Calculated properties

| compound | system | theory | remark | apparent barrier (transition state vs. separated reactants) [eV] | E_a from the adsorbed state [eV] | energy of the separated products relative to the separated reactants [eV] |
|---|---|---|---|---|---|---|
| non-crystalline SiO₂ with 4.1 surface OH groups per square nanometer | reaction O-[C3H9Si]* + Mo(NMe2)4 → O-Mo(NMe2)3* + [C3H9Si]NMe2 (Mo(NMe2)4 = tetrakis(dimethylamido)molybdenum) at a full inhibitor layer of (dimethylamino)trimethylsilane (bound by SiMe3(NMe2) + H* → SiC3H9* + C2H7N; 2.8 per nm²), supercell area of 1.45 nm² | rev-vdW-DF2//r2SCAN+rVV10 | not checked against measurements; one patch of a glass that a learned potential made; the slab has a lower form | 2.47 | 2.89 | 0.18 |